NbSTe (F-43m, No. 216), on the lattice of PtSTe | HSE06 hybrid DFT | electronic density of states near the Fermi level (within about 0.4 eV) 0.495 states/eV per atom | stiffness matrix element C11 -20.01 GPa | stiffness matrix element C12 73.80 GPa | stiffness matrix element C44 -76.44 GPa
TiMo<sub>2</sub>Se<sub>2</sub>Te<sub>4</sub> (P3m1, No. 156) | MS1 (remark: doubtful: it includes the strain energy of another functional's geometry) | formation enthalpy -0.54 eV per atom
CuFeCl<sub>3</sub>Br (P1, No. 1) | HSE06 hybrid DFT | formation enthalpy -0.95 eV per atom
Pb<sub>3</sub>CdS<sub>2</sub>Se<sub>2</sub> (R3m, No. 160), -2.25% biaxial strain in the (11-20) plane, other dimensions held | GW (G0W0 from r2SCAN) | calculated smallest direct gap 0.909 eV
HfTa<sub>3</sub>C<sub>2</sub> (C2/m, No. 12) | PET-MAD-S 1.6 (machine-learned potential) | average volume per atom 14.3 Å³/atom
Hf<sub>2</sub>Co<sub>3</sub>Si<sub>4</sub> (P-3m1, No. 164) | DFT (PBEsol) | electronic density of states near the Fermi level (within about 0.2 eV) 0.699 states/eV per atom
Cu<sub>3</sub>AgO<sub>4</sub> (P2, No. 3) | HSE06 hybrid DFT | calculated bandgap energy 0.00 eV
Ti2TaMoS8 (Pmm2) | rev-vdW-DF2 | electronic density of states near the Fermi level (within about 0.4 eV) 0.477 states/eV per atom